1. NiO<sub>4</sub>F<sub>2</sub> (Pca2<sub>1</sub>): r2SCAN+rVV10 energy above hull 130 meV/atom, cohesive energy 3.47 eV/atom, density 2.99 g/cm³